Computed values

ωB97M-V//PBE0-D3(BJ) gives the gas-phase reaction Sr(C5Me5)2 + HF → Sr(C5Me5)F + C5Me5H (remark: not checked against measurements; the saddle lies below the separated products; the reactants first form a complex; the barrier from the reactants' complex may be much higher) a one-step Gibbs free energy barrier at 298 K and 1 bar relative to the separated reactants of -7 kJ/mol and a one-step Gibbs free energy barrier at 500 K and 1 bar relative to the separated reactants of 24 kJ/mol.